Calculated properties

At the GGA-PBEsol level, Ta randomly substituted for Rh in Rh (space group Fm-3m) (c = 5.8/100 per lattice site) shows a typical nearest-neighbor distance d(Ta–Ta) of 3.46 Å, a typical interatomic distance from tantalum to the closest rhodium atom of 2.63 Å and a typical nearest-neighbor distance d(Rh–Rh) of 2.65 Å.